First-principles data

r2SCAN run on hexagonal Fe1 Ge2 Sc6 (#189) finished: average Sc Bader charge = 1.33 e, average Fe Bader charge = -3.26 e, average Ge Bader charge = -2.37 e
r2SCAN run on trigonal Ca2 S3 Sc1 (#164) finished: compression modulus = 74 GPa
r2SCAN run on orthorhombic S4 Sc2 Zn1 (#62) finished: zinc electric field gradient (V_zz) = 1.16 ×10²¹ V/m², η_Q(Zn) = 0.99, magnitude of C_Q(Zn) = 3.43 MHz, highest pure quadrupole resonance frequency of zinc = 0.908 MHz
r2SCAN run on trigonal Ag4 Al2 Ga1 (#156) finished: hyperbolic bandwidth = 0.00 eV, average interband contribution to Im(ε) in the 800–2500 nm range = 57